Simulation summary

MACE-MPA-0 (machine-learned potential) gives BeHgS2 (No. 160) an isotropic shear modulus μ (Hill approximation) of 24.32 GPa, a VRH-averaged elastic modulus E of 64.50 GPa, a C11 of 85.17 GPa, a C12 of 39.55 GPa, a C13 of 45.02 GPa and a C33 of 144.3 GPa.
PET-OMat-S (machine-learned potential) gives TaSiC2 (No. 160) (on the lattice of TiSiC2) an isotropic shear modulus μ (Hill approximation) of 82.77 GPa, a VRH-averaged elastic modulus E of 221.3 GPa, a C11 of 369.6 GPa, a C12 of 137.5 GPa, a C13 of 147.1 GPa and a C33 of 435.5 GPa.
As measured, SrZrO3 (perovskite, Pnma) has a Young's modulus of 170 GPa. PBEsol predicts that cubic strontium zirconate has an isotropic shear modulus μ (Hill approximation) of 94.50 GPa, a VRH-averaged elastic modulus E of 238.0 GPa, a C11 of 343.3 GPa, a C12 of 75.44 GPa and a C44 of 74.61 GPa.
SevenNet-l3i5 (machine-learned potential) predicts that ZnSnAl4O8 (No. 12) has an isotropic shear modulus μ (Hill approximation) of 64.54 GPa, a VRH-averaged elastic modulus E of 171.6 GPa, a Poisson's ratio (Voigt–Reuss–Hill average) of 0.330, a polycrystalline longitudinal sound velocity of 7.452 km/s, a polycrystalline shear wave velocity of 3.756 km/s and a θD from elastic constants of 565.7 K.
PET-MAD-S 1.6 (machine-learned potential) gives YInGa2N4 (No. 10) an isotropic shear modulus μ (Hill approximation) of 82.46 GPa and a VRH-averaged elastic modulus E of 216.9 GPa.
MACE-MPA-0 (machine-learned potential) gives Sr2HfGeO6 (Fm-3m) an isotropic shear modulus μ (Hill approximation) of 100.0 GPa, a VRH-averaged elastic modulus E of 249.7 GPa, a C11 of 297.8 GPa, a C12 of 99.04 GPa, a C44 of 100.4 GPa and a Poisson's ratio (Voigt–Reuss–Hill average) of 0.248.
rev-vdW-DF2 gives Al2CTe (No. 160) an isotropic shear modulus μ (Hill approximation) of 40.75 GPa, a VRH-averaged elastic modulus E of 101.1 GPa, a C11 of 167.0 GPa, a C12 of 36.74 GPa, a C13 of 22.15 GPa and a C33 of 106.5 GPa.
PET-OMAD-S+D3(BJ) (machine-learned potential) gives MgHg3Ti2Se8 (No. 5) an isotropic shear modulus μ (Hill approximation) of 12.45 GPa, a VRH-averaged elastic modulus E of 33.44 GPa, a Poisson's ratio (Voigt–Reuss–Hill average) of 0.343, a polycrystalline longitudinal sound velocity of 2.840 km/s, a polycrystalline shear wave velocity of 1.389 km/s and a θD from elastic constants of 159.1 K.